First-principles data

## Si(110) with one chemisorbed hydrogen atom on every atop site, recoil ejection of SiH from the surface, kick 25° from the outward normal at a random open azimuth to the group SiH as a whole, which has 3 Si-Si bonds to the surface and whose Si lies 1.22 Å below the highest atom, 1.25 nm² cell at 0 K, one trajectory after a recoil of 11.61 eV
r2SCAN molecular dynamics results
maximum slab-atom displacement d_max as the SiH clears the surface: 1.44 Å